[r²SCAN on HSE06 geometries] cubic Y2O3 (Ia-3), vacancy of Y, charge +2, spin 3/2, on the Y site with 6 O at a mean 2.28 Å, about C2 symmetry, nucleus: O with 3 Y at 2.17 to 2.23 Å, 3.13 Å from the atom with the most spin, mean of 2 alike (remark: the state is in doubt; the ground state is unsure): quadrupole coupling eQVzz/h of ¹⁷O = 1.48 MHz, net spin on the atom (in its Voronoi cell) = 0.103 electrons
[rev-vdW-DF2 on r²SCAN+rVV10 geometries] amorphous Si2N2O network, reaction Si-O + HCl → Si-Cl + H-O of one molecule with one Si-O bond, attack on Si bonded to 1 O and 3 N, cleaving one typical 1.64 Å bond to O that bridges 2 Si at 126° (remark: barely checked against measurements; a learned potential made the glass; probably about 0.2 eV too low, to judge by coupled cluster on molecules): transition-state energy (relative to the free gas and the empty glass) = 2.78 eV, activation barrier (from the molecule's lowest state beside the bond) = 2.76 eV
[DFT-r2SCAN] a-InGaZnO (In:Ga:Zn = 4:1:1), In atom (bonded to 5 O; to 6 O without the defect; 2.56 Å from the defect) at an O vacancy holding one H (charge +1; as H on metal; the missing O was bonded to 2 In, 1 Ga and 1 Zn; nearest metals Ga at 2.0 Å, Zn at 2.2 Å, In at 2.4 Å, In at 2.6 Å and In at 2.8 Å) (remark: not checked against measurements; a learned potential made the glass; without the cell's charged background, about 0.2 eV higher per unit of positive charge; with the core hole its sign may differ): initial-state In 1s binding-energy shift (relative to its element's mean in the defect-free film) = 0.17 eV, initial-state In 1s binding-energy shift (relative to the same atom without the defect) = 0.31 eV
[ωB97M-V/SMD//B3LYP-D4] third transition state in the aqueous cleavage of the Si-Si bond of Si(SiH3)2F-SiH3 (a cluster model of silicon) by F⁻, 3 further explicit waters, etchant at 1 mol/L, associative path; at this point: Si-O forms and H transfer: intrinsic atomic orbital charge on the central Si = 1.14 e, intrinsic atomic orbital charge on the leaving Si = -0.14 e, Si-O Wiberg bond order (forming bond) = 0.28
[PBE0-D3(BJ) on r²SCAN+rVV10 geometries] amorphous Si46N32C26H28 (SiCN:H, [H] = 21 at.%), one H2O molecule, at the bottleneck of one cell, ring of 11 Si, 5 C and 6 N atoms, centered 1.71 Å from the nearest atom of the unperturbed glass, shortest contact H–H 1.60 Å (remark: not checked against measurements; the glass is a bond-switching model; for the intact gas, which may also react with the glass): barrier to permeation (highest point of the easiest path through the glass, relative to the free gas) = -0.06 eV, barrier to diffusion (highest point of the easiest path through the glass, relative to the lowest site) = 1.15 eV
[RPBE//rev-vdW-DF2] reaction cyclo[C(CH(CH3)2)CHCHC(CH3)(O)CHCH]* → cymene* + O* on Ru(10-11), cymene: p-cymene: activation barrier from the adsorbed reactant = 0.43 eV
[DFT-PBEsol] monoclinic (P21/c) Hf0.5Zr0.5O2 with Ba on 3.12% of the cation sites and compensating vacancies on 1.56% of the O sites, clamped to the polar phase's (111) plane at +3% biaxial strain, in its own lowest orientation, one quasi-random Zr16Hf15BaO63 cell (remark: not checked against measurements): shortest edge of the pseudocubic cell = 4.983 Å, middle edge of the pseudocubic cell = 5.159 Å, longest edge of the pseudocubic cell = 5.348 Å
[rev-vdW-DF2] the reaction SiClI2* → SiI2* + Cl* on Si-terminated MnP-type RhSi(011) (axes b < a < c) (remark: a reactant or product has no intact minimum): Cl-Si distance in the transition state (breaking bond) = 2.50 Å, magnitude of the transition state's imaginary frequency (rigid slab) = 46 cm-1, net Bader charge on the adsorbate in the transition state = -0.24 e
[transition-state theory on ωB97M-V//r²SCAN+rVV10] amorphous SiO2 with 4.1 OH per 100 Å² of surface, methoxo(methyl)bis(methylcyclopentadienyl)hafnium adsorbed on a full inhibitor layer of bis(dimethylamino)dimethylsilane (bound by SiMe2(NMe2)2 + H* → SiC4H12N* + C2H7N; 2.1 per nm²), less one molecule per cell,, 1.45 nm² surface unit cell (remark: not checked against measurements; one patch of a glass that a learned potential made; the reference layer relaxed to a lower form; the slab has a lower form; with estimated vibrations): Arrhenius activation energy of molecular desorption (250 °C) = 0.94 eV, log10 of the rate constant of molecular desorption in s⁻¹ (150 °C) = 7.6, log10 of the rate constant of molecular desorption in s⁻¹ (250 °C) = 9.7, log10 of the rate constant of molecular desorption in s⁻¹ (350 °C) = 11.2
[DFT-r2SCAN] wurtzite GaN (P63mc), Li on Ga's site next to interstitial Li, charge -1, Cs symmetry, local vibrational mode: the 8th highest of 9 found about its light atoms, in a phonon gap (remark: its lab check passed, but had no case like this; further local modes may be missing): harmonic wavenumber = 365 cm-1, harmonic wavenumber (⁶Li in place of ⁷Li at both of the defect's Li) = 386 cm-1
[DFT-HSE06] rutile MgF2 (P42/mnm), W on Mg's site (remark: a further charge may be stable; the carriers may be the host's own; a charge may not be stable): highest stable charge = 4 e
[PW6B95-D3(BJ)//ωB97X-D3(BJ)] reactant complex of the gas-phase oxidative addition Ru(chd)(CO)2 + HI → RuH(chd)I(CO)2, singlet; chd: 1,3-cyclohexadiene (remark: not checked against measurements): enthalpy at 298 K relative to the separated reactants = -59.7 kJ/mol
[DFT-HSE06] vacant O site with SH introduced, near the interface of amorphous Al2O3 on amorphous InGaZnO4, within non-crystalline Al2O3, 0.6 Å from interface no. 1 (remark: one site in one model; the passivant doesn't stay bonded at the defect; this method missed its lab check): isotropic S-33 hyperfine coupling of the atom with the most spin (charge state +4) = 47.7 MHz
[HSE06 on r²SCAN geometries] amorphous In-Ga-Zn oxide (In:Ga:Zn = 1:1:4), O atom (bonded to 2 In, 1 Ga and 1 Zn at 1.92 to 2.29 Å), defect-free, quenched sample 3 (remark: such values missed their lab check; a learned potential made the glass): quadrupole coupling C_Q of ¹⁷O = -2.35 MHz
[PBEsol ΔSCF on r²SCAN+rVV10 geometries] bare α-Al2O3(0001), surface Al atom (bonded to 6 O; 0.7 Å below the adsorbate-free surface's top heavy atom) beside reacted Cl2 (split into Cl (on O) and Cl (on Al)), coverage 0.73 per nm² (remark: its lab check passed, but had no case like this; other products may be lower): core-level Al 2p3/2 binding-energy shift (relative to the substrate's own line) = 0.07 eV
[ωB97M-V//ωB97X-D3(BJ)] gaseous GeH2(NHtBu), name: (tert-butylamido)dihydridogermanium (remark: not checked against measurements): adiabatic ionization energy = 6.37 eV
[RPBE//r²SCAN+rVV10] α-AlF3(01-12) at its sixfold site, ligand transfer F* + BCl3 → Cl* + BFCl2, which hands Cl to a top Al atom (originally bonded to 6 F; already with 2 Cl in place of as many F), 1.92 nm² cell (remark: r2SCAN+rVV10 missed its lab check on barriers; a higher saddle may lie on the way; the barrier may be largely the molecule's release from another site; the product has a lower form; this method's largest rise lies between other states): overall barrier (largest rise from any state to a later one, desorption included) = 2.53 eV
[RPBE//r²SCAN+rVV10] Cu(111) (clean surface), reaction OctPO3H2 → C8H18O3P* + H* (by C-H scission; OctPO3H2 = octylphosphonic acid), 1.48 nm² surface unit cell (remark: not checked against measurements): reaction energy (from the separated reactants to the adsorbed products) = 2.06 eV
[rev-vdW-DF2] F atom transfer from adsorbed AlHF to the Al-terminated Al3Ti(110) surface, leaving AlH* (remark: this method puts whole depositions too far uphill): reaction energy (each species adsorbed separately) = 0.43 eV
[RPBE] a 3-atom Ag cluster on Co(0001), lowest heaped or upright form: shortest Ag-Ag distance within the cluster = 2.76 Å, shortest distance to a surface Co atom = 2.70 Å, net Bader charge on the cluster = -0.06 e, net Hirshfeld spin moment on the cluster = 0.1 μB, adhesion energy against the free cluster frozen in this shape (positive if bound) = 3.14 eV
[LAK on r²SCAN geometries] a-InGaZnO (In:Ga:Zn = 10:1:1), In atom (neighbours O at 2.04, 2.05 and 2.09 Å; nearest metal Ga at 3.31 Å; 1.66 Å from the defect) with the most spin in its sphere at an O vacancy (charge +1; the missing O was bonded to 3 In; nearest metals In at 1.7 Å, In at 2.2 Å, In at 2.3 Å, In at 3.2 Å and In at 3.6 Å) (remark: a learned potential made the glass; this form is never the stable one in HSE06): net s spin on the atom (in its PAW sphere) = 0.119 electrons, net p spin on the atom (in its PAW sphere) = 0.106 electrons, net d spin on the atom (in its PAW sphere) = -0.002 electrons
[DFT-r2SCAN] InGaZnO4 (P2/m), Mg on Zn's site next to interstitial H, Ga and Zn ordered in rows, charge +1, atom: O with 1 H at 0.97 Å, 1 Ga at 1.95 Å, 1 Mg at 2.02 Å and 1 Zn at 2.10 Å, 1.0 Å from the defect: Bader charge of O (ground state) = -1.35 e, change in the Bader charge of O (from the perfect crystal) = -0.05 e
[r²SCAN+rVV10] ZrO2 in the polar orthorhombic Pca2_1 structure doped with Ge at 6.25% of cation sites and containing uncompensated O vacancies at 3.12% of O sites, unstressed, disorder represented by a single Zr30Ge2O62 quasirandom cell: mean Born effective charge of Ge = 2.86 e, mean Born effective charge of Zr = 5.38 e, mean Born effective charge of O = -2.69 e
[HSE06 on r²SCAN geometries] an extra Cu atom in amorphous HfO2, charge -1, Fermi level at mid-gap, mean over cells' lowest sites (remark: not checked against measurements; a learned potential made the glass; charge or spin leaves the guest in some cells; the glass settled further in some cells): solution energy (against a free Cu atom) = 0.46 eV